crystal; system; functional; remark; adsorption energy before reaction (negative if bound) [eV]; reaction energy (from the separated reactants to the separated products) [eV]; reaction energy (from the separated reactants to the adsorbed products, before desorption) [eV]; desorption energy of the gaseous product [eV]
α-cristobalite SiO2(101) with 4.9 single silanols per nm²; "reaction Zn-O-H* + SiH3(NiPr2) → Zn-O-SiH3* + HNiPr2 (next cycle's ligand exchange; following O-H* + ZnMe2 → O-ZnMe* + CH4 and then O-ZnMe* + H2O → O-Zn(OH)* + CH4; the grafted Zn is bonded to one O and one OH of the surface), 1.63 nm² cell"; RPBE//r2SCAN+rVV10; "not checked against measurements; the reference surface relaxed to a lower form"; 0.12; -0.46; 0.10; -0.56